DFT results

| formula | case | theory | remark | A_iso(⁶⁹Ga) [MHz] | axial hyperfine coupling constant b of ⁶⁹Ga (with A∥ = a + 2b) [MHz] |
|---|---|---|---|---|---|
| GaN (gallium nitride) | Li-for-Ga substitution next to an interstitial Li atom (Li_Ga–Liᵢ), charge 0, spin 1/2, about Cs symmetry, nucleus: Ga with 4 N at 1.94 to 1.95 Å, 4.37 Å from the atom with the most spin, mean of 2 alike | PBEsol on HSE06 geometries | the isotropic part lacks core polarization | -8.68 | 0.74 |